DFT results

We ran r2SCAN meta-GGA on SrLa3Ga6 [Amm2] and found that its density is 5.85 g/cm³, its energy above competing phases is 19 meV/atom, its cohesive energy is 3.78 eV/atom and its states at Fermi level is 0.51 per eV per atom. When niobium-doped MoS$_{2}$ with a dopant concentration of 10^18.3 cm⁻³, grown at 480 °C and anion share 0.7 is calculated with VASP (PBEsol with hybrid band edges), the log10 of the holes per cm³ is 17.27, the acceptor level is 0.177 eV and the supersaturation is -0.415 eV.